melt-quenched amorphous silicon magnesium zirconium oxide (Si0.65Mg0.28Zr0.07O1.72); r2SCAN+rVV10 (remark: a learned potential made the glass); mass density ρm 2.740 g/cm^3; modulus of elasticity 80.5 GPa; mean cation coordination number 4.34; average bond length d_avg 1.791 Å; formation energy per atom -3.00 eV atom⁻¹
melt-quenched amorphous Ge-Se-S (32 at.% Se and 20 at.% S, balance Ge); r2SCAN+rVV10 (remark: a learned potential made the glass); mass density ρm 4.325 g/cm^3; modulus of elasticity 29.8 GPa; average number of nearest neighbors per atom 2.94; average bond length d_avg 2.446 Å; formation energy per atom -0.148 eV atom⁻¹